Computed values

amorphous Al2O3 with 7.2 OH per nm², reaction O-H* + MoCl5 → O-MoCl4* + HCl at a full inhibitor layer of acetylacetone (enol) (bound by Hacac + OH* → C5H7O2* + H2O; 3.6 per nm²), 1.11 nm² cell; r2SCAN+rVV10 (remark: a surface atom is drawn up, over an unknown barrier; an unconfirmed saddle; one patch of a glass that a learned potential made; the slab has a lower form); H–Cl distance between the reacting atoms in the transition state: 1.45 angstrom; Mo–O distance between the reacting atoms in the transition state: 1.89 angstrom; O–H distance between the reacting atoms in the transition state: 1.37 angstrom; Mo–Cl distance between the reacting atoms in the transition state: 2.73 angstrom
dried amorphous SiO2, with strained, exposed Si and 1.4 free OH per nm², reaction [C6H5N]H* + MoO2Cl2 → [C6H5N]MoO2Cl* + HCl at a full inhibitor layer of aniline (bound by aniline → C6H6N* + H*; 1.4 per nm²), less one molecule per cell,, 1.45 nm² cell; r2SCAN+rVV10 (remark: one patch of a glass that a learned potential made; the slab has a lower form); H–Cl distance between the reacting atoms in the transition state: 1.44 angstrom; Mo–N distance between the reacting atoms in the transition state: 2.08 angstrom; N–H distance between the reacting atoms in the transition state: 1.47 angstrom; Mo–Cl distance between the reacting atoms in the transition state: 3.07 angstrom